1. SiH [P3̄m1, no. 164]: DFT-HSE06 calculated smallest direct gap 2.947 eV
2. beryllium sulfide (BeS) [P4/nmm, no. 129], using the BeSe cell parameters: r2SCANh calculated smallest direct gap 4.893 eV